With PBEsol on rescaled r2SCAN geometries, we obtain for decohesion at a (100) layer of interstitial hydrogen atoms in Cu (copper) (space group Fm-3m) (3.92 H per nm² or 1 per 4 primitive cells of the plane, neutral cell, cut between atomic planes 1.79 Å apart) a change in relaxed cleavage energy per hydrogen atom (energy of segregation from the crystal to the cleaved surface, negative means embrittlement) of -0.63 eV and a relative change in relaxed work of separation with respect to the pure crystal of -10.8 %. Calculations on decohesion at a (111) layer of interstitial hydrogen atoms in Ir (iridium) (space group Fm-3m) (31.27 H per nm² or 2 per primitive cell of the plane, neutral cell, cut between atomic planes 2.22 Å apart) with r2SCAN+rVV10 on r2SCAN geometries (remark: the guests by themselves already part the crystal) yield a change in relaxed cleavage energy per hydrogen atom (energy of segregation from the crystal to the cleaved surface, negative means embrittlement) of -1.19 eV and a relative change in relaxed work of separation with respect to the pure crystal of -100.8 %.